Calculations on spinel LiTi2S4 with PET-OMat-S (machine-learned potential) yield a formation energy of -1.4 eV/atom.
Calculations on NiAs-type PtBi (P63/mmc) with PBEsol yield a lattice constant a of 4.362 Å and a lattice constant c of 5.485 Å. As measured, it has a = 4.315, c = 5.49 Å (NiAs type, powder, 298 K, X-ray diffraction).
With PBE, we obtain for ordered ZnTe0.5Se0.5 (P-4m2) an energy of mixing from ZnSe and ZnTe in the F-43m structure of 22.61 meV/atom.
With PBEsol, we obtain for a neutral Cu interstitial defect in sinoite (Si2N2O) (30-atom supercell) a calculated widest gap near the Fermi level of 1.739 eV and a calculated gap between filled and empty levels of 0.000 eV.
Calculations on a neutral Hf vacancy defect in BaHfO2S (P4mm) (30-atom supercell, referenced to the pure elements) with PBEsol yield a formation energy of 14.2 eV.
Calculations on a neutral N vacancy defect (next to 4 Sc and 2 Y) in ScYN2 (P4/mmm) (32-atom supercell, referenced to the pure elements) with SevenNet-l3i5 (machine-learned potential) yield a formation energy of 2.9 eV.
Calculations on a (001) slab of ordered Ge0.5Si0.5O2 (P21/c) (t_film = 4.7 Å) with PBE+D3 yield an ionization potential of 8.2 eV.
With r²SCAN+D3(BJ), we obtain for Na3BSe2S (Cc) a formation energy of -1.0 eV/atom.
Calculations on a neutral Ca vacancy in CaB6 (Pm-3m) (56-atom cell, B-rich) with SevenNet-0 (machine-learned potential) yield a formation energy of 0.5 eV.
Calculations on a (100) thin film of BaIn4 (approximately 7 Å thick, with Li on the outermost In sites) with r²SCAN+rVV10 yield a work function of 2.9 eV.
With PBE, we obtain for a (100) slab of tetragonal WSi2 (t_film = 4.8 Å) a mean distance to the nearest neighbour of 2.560 Å, a distance between the film's outermost nuclei of 3.159 Å and a shortest distance between two atoms of 2.549 Å.
With r2SCAN, we obtain for a (001) thin film of WMo2 (parent-cubic {110} orientation, with a thickness of about 13 Å) a density of states within about 0.2 eV of the Fermi level of 0.687 states/eV per atom.
Calculations on ordered MgHf0.5Zr0.5O3 (R3) with PBEsol (remark: doubtful: it includes the strain energy of another functional's geometry) yield a formation energy of -3.2 eV/atom.
With HSE06@PBE, we obtain for the (110) surface of BN (F-43m) (5.1 Å film) an ionization potential of 7.4 eV.
With PBEsol, we obtain for a neutral native Ti interstitial in Ti3Ag (P63/mmc) (24-atom supercell) a density of states within about 0.4 eV of the Fermi level of 1.256 states/eV per atom.
Calculations on a neutral Li interstitial defect in ordered In0.5GaAl0.5O3 (Cm) (30-atom supercell, referenced to the pure elements) with PW91 (remark: doubtful: it includes the strain energy of another functional's geometry) yield a formation energy of -0.4 eV.